Calculated properties

| Compound | System | Theory | Remark | Result |
|---|---|---|---|---|
| the reaction SiH3* → SiH2* + H* on Cu(111) | - | optB88-vdW//rev-vdW-DF2 | the same calculation in rev-vdW-DF2 missed its lab check | activation energy from the adsorbed reactant 0.48 eV |
| splitting of a free SbHCl molecule into neutral SbCl and H fragments | - | ωB97M-V//ωB97X-D3(BJ) | not checked against measurements | bond dissociation energy at 0 K 2.52 eV |
| pristine TiN(100) | reaction [C4H7O]* + HfCl4 → Cl* + [C4H7O]HfCl3* at a full inhibitor layer of butanal (bound by butanal → C4H7O* + ½ H2; 5.6 per nm²), A = 1.78 nm², P = 10 Pa | transition-state theory on r²SCAN+rVV10 | not checked against measurements; from a constrained structure, not a true saddle; in the adsorbed product the ligand only bridges to the surface; the product can fall back, so it assumes a further step that takes 1 s; with estimated vibrations | common logarithm of the net per-site reaction rate in s⁻¹ at 150 °C, competition from other reactions ignored -13.0; common logarithm of the net per-site reaction rate in s⁻¹ at 250 °C, competition from other reactions ignored -13.1; common logarithm of the net per-site reaction rate in s⁻¹ at 350 °C, competition from other reactions ignored -13.0 |
| polar orthorhombic Hf0.5Zr0.5O2 whose cation sites are 3.12% La and 3.12% Sc, with 1.56% of the O sites vacant to compensate | 0 GPa, Hf15Zr15LaScO63 quasirandom supercell, single configuration, single domain, 1-axis on the long axis, 3-axis on the polarization vector as defined from cubic fluorite | PBEsol | not checked against measurements | piezoelectric coefficient d33 -2.4 pm/V; piezoelectric coefficient d31 -1.9 pm/V; piezoelectric coefficient d32 -3.1 pm/V; piezoelectric coefficient d15 -2.8 pm/V; piezoelectric coefficient d24 8.0 pm/V; piezoelectric strain coefficient d33,f of a laterally clamped film, along c -3.98 pm/V |
| (0001)-oriented wurtzite-phase ZnO, surface-hydroxylated to 5.6 bridging OH groups/nm² | surface O atom (bonded to 2 Zn, and to Zn of the adsorbate; 0.2 Å above the adsorbate-free surface's top heavy atom) beside the adsorbed product of the step O-ZnEt* + H2O → O-Zn(OH)* + C2H6 (earlier: ZnEt2 binds at O-H and loses Et as C2H6), surface concentration Γ = 0.92 nm⁻² | HSE06 ΔSCF on r²SCAN+rVV10 geometries | its lab check passed, but had no case like this; the slab has an unscreened polarization field; the slab's own field lowers the top's lines by roughly 0.2 eV against the substrate's; the product may have lower forms | O 1s core-electron binding energy (CEBE) from the adsorbate-free substrate's vacuum level on a scale anchored to one measured line 532.42 eV; ΔE_B(O 1s) relative to the substrate line -0.69 eV |
| the reaction SiCl2F2* → SiClF2* + Cl* on Si-terminated PtSi(011) (axes b < a < c) | - | rev-vdW-DF2 | this method missed its lab check | activation energy from the adsorbed reactant 0.48 eV; transition-state energy referenced to the vapor-phase reactant 0.15 eV |
| gas-phase reaction MgCl(NEt2) → MgCl + NEt2 | - | a collision-limit estimate on ωB97M-V//PBE0-D3(BJ) | not checked against measurements | log10 k_∞ (s⁻¹), upper bound, 200 °C -14.5; log10 k_∞ (s⁻¹), upper bound, 300 °C -8.7; log10 k_∞ (s⁻¹), upper bound, 400 °C -4.7 |
| NH2 adsorbed on a free monolayer of MoS2 | coverage 0.72 per nm², intact | rev-vdW-DF2//r²SCAN+rVV10 | not checked against measurements | binding energy to the surface (negative if bound) -0.23 eV |
| CHCC/CoSi2(111) (Si-terminated) | - | optB88-vdW//rev-vdW-DF2 | the same calculation in rev-vdW-DF2 missed its lab check | formation energy (reference species: CH4(g), H2(g)) 5.17 eV |
| transition state of the gas-phase abstraction TaH3Cp2 + H → TaH2Cp2 + H2 | on the doublet surface | ωB97X-D3(BJ) | - | interatomic distance R(Ta-H) of the cleaving bond 1.76 Å; breaking-bond Ta-H MBO 0.86; d(H–H) of the forming bond 2.02 Å; H-H Mayer bond order (forming bond) 0.00 |
| the reaction NH3* + Br* → NH2* + HBr* on Si-terminated C54-TiSi2(111) | - | r²SCAN+rVV10//rev-vdW-DF2 | not checked against measurements | energy of reaction with all species adsorbed separately 0.89 eV |
| gaseous VI3 | name: vanadium triiodide | B2GP-PLYP-D3(BJ)//ωB97X-D3(BJ) | not checked against measurements; an electronic state is unsure; probably a little low, as the bonds to iodine come out too short | EA (vertical) 2.85 eV |
| N vacancy near the heterointerface of Al0.25Ga0.75N grown pseudomorphically on GaN(0001) | 6.2 Å into the GaN from interface 2, the N face, (000-1), of GaN against Al0.25Ga0.75N, at a site bonded to 4 Ga, Fermi level at the VBM of GaN, against N2 molecules | HSE06 | one site in one model; not checked against measurements | ΔH_f (q = +3) 0.14 eV; ΔH_f (q = +2) 0.66 eV; ΔH_f (q = +1) 1.08 eV; ΔH_f (q = 0) 4.19 eV; ΔH_f (q = -1) 7.37 eV |
| gas-phase reaction of Co(CH2CHCH2)(CO)2 with Si2H6 giving the oxidative-addition product Co(CH2CHCH2)(SiH3)2(CO)2 | - | ωB97X-D3(BJ) | the bond is only partly broken in the product | length of the broken Si–Si bond at the product geometry 2.82 Å; MBO(Si···Si) in the product, broken bond 0.24; Co-Si distance (shorter new bond in the product) 2.27 Å; Co-Si Mayer bond order (shorter new bond in the product) 0.71; Co-Si distance (longer new bond in the product) 2.29 Å; Co-Si Mayer bond order (longer new bond in the product) 0.73 |
| HF* → F* + H* on Si-terminated NbSi2(10-12) | - | RPBE//rev-vdW-DF2 | not checked against measurements | energy of reaction with all species adsorbed separately -1.21 eV |
| baddeleyite (zirconium dioxide) | Mg_{Zr}-V_{O} associate, lowest-energy structure taken separately for each charge | r2SCAN | not checked against measurements | relaxation volume ΔV_rel of the -1 charge state, Fermi energy at the valence band edge -0.1 Å^3; relaxation volume (charge state -1, electron reservoir at the CBM) -0.2 Å^3 |
| gas-phase dissociative electron attachment e⁻ + Cu(dmap)2 → Cu(dmap) + dmap⁻ | dmap: 1-dimethylamino-2-propoxo | ωB97M-V//ωB97X-D3(BJ) | not checked against measurements | thermochemical reaction threshold ΔE(0 K) 1.90 eV |
| Re-doped 2H-MoS2 (P63/mmc, 12.5% of Mo sites substituted, 2.3×10²¹ cm⁻³) | bulk layered compound, periodic impurities in the neutral charge state, lattice vectors from r2SCAN+rVV10 before doping, SOC off | HSE06 on r²SCAN+rVV10 geometries | this method missed its lab check; the sampled k-points may miss some valleys | optical (conductivity) effective mass of electrons 0.697 m₀; unscreened plasma frequency 2.14 eV |
| a-InGaZnO (In:Ga:Zn = 2:1:1) | O vacancy holding two H (charge +1; as two H on metals; the missing O was bonded to 1 In, 1 Ga and 2 Zn; nearest metals In at 1.8 Å, Zn at 2.2 Å, Zn at 2.2 Å, Ga at 2.3 Å and Zn at 3.5 Å) | HSE06 on r²SCAN geometries | not checked against measurements; a learned potential made the glass; the structure isn't a minimum in HSE06; this form is never the stable one in HSE06 | root-mean-square width of the entire electron spin resonance spectrum arising from indium, gallium and hydrogen hyperfine interactions 54.4 mT; rms EPR linewidth ΔB_rms (whole pattern, In, Ga and H hyperfine structure, top-contributing nucleus left out) 14.4 mT; spin participation ratio (as a fraction of a cell of about 170 atoms) 0.053 |
| Gd-doped wurtzite AlN with Gd on 25% of cation sites | unstressed, one Al36Gd12N48 SQS, uniform polarity inversion across the flat-layer hexagonal state | LDA | not checked against measurements | transition-state energy for polarization switching, relative to the initial polar state 234.1 meV per formula unit; energy of the polarization-reversed state with respect to the starting state, for a fixed dopant arrangement 11.4 meV per formula unit |
| methylated silica glass (SiCOH) with equal numbers of methyl groups and Si atoms (simulation cell Si22C22O33H66) | reaction Si-CH3 + H2 → Si-H + CH4 of one molecule with one Si-CH3 bond, in the TS for one 1.85 Å bond picked for low TS energy, with 2 O and 2 C on the attacked Si and 3 H and 1 Si on the leaving C, whose other bonds make 111°, 111° and 113° with the reacting bond | r²SCAN+rVV10 | the glass is a bond-switching model; other bonds change too | Bader effective charge of the Si being attacked 3.05 e; AIM charge on the departing carbon atom -0.45 e; Bader charge on the attacking H atom of the molecule -0.54 e; q_Bader(transferred H) 0.12 e |
| (2×1)-reconstructed Si(100) carrying one Cl on every dimer atom | etch step (*Si)2(*SiCl)Si• + CH3Cl(g) → (*Si)2(*SiCl)SiCl + CH3(g) (the dangling bond taking Cl from CH3Cl), 1.18 nm^2 surface supercell | RPBE//r²SCAN+rVV10 | r2SCAN+rVV10 missed its lab check on barriers; semilocal DFT tends to lower or remove radicals' barriers | activation energy from the adsorbed state 0.34 eV; saddle-point energy relative to the separated reactants 0.43 eV; reverse barrier from the adsorbed products 0.51 eV; overall activation energy with desorption included, taken as the largest climb from any state to a later one 0.43 eV |
| bare Ge(100) slab with buckled Ge–Ge dimers in p(2×2) periodicity | methylsilane adsorbed, simulation cell cross-section 1.28 nm² | rev-vdW-DF2//r²SCAN+rVV10 | this method missed its lab check on desorption | E_ads of the molecule (negative = bound) -0.41 eV |
| aqueous conversion of [CdCl(OH)(H2O)3] (distorted trigonal bipyramidal, singlet) to [CdCl(OH)(H2O)2] (tetrahedral, singlet) | water gained or lost referenced to the liquid | PBE0-D3(BJ)/SMD//B3LYP-D4 with no outer waters | not checked against measurements | standard-state Gibbs free energy change (25 °C) -6.1 kJ mol⁻¹ |